| Compound | Symmetry | Theory | Unscreened Drude plasma frequency ħω_p [eV] | Minimum unscreened ħω_p over polarizations [eV] | Lowest plasmon energy ħω_pl [eV] | Solar energy absorption of an opaque layer [%] | Daylight transmission at 10 nm thickness [%] | Hyperbolic window width [eV] |
|---|---|---|---|---|---|---|---|---|
| SrCaCuTe₃ | Cmcm | r2SCAN+rVV10 | 2.00 | 1.24 | 14.17 | 73 | 89 | 0.00 |
| Gd₃Ag₂Al₇ | R-3m | r2SCAN meta-GGA | 3.71 | 3.28 | 14.00 | 42 | 18 | 0.00 |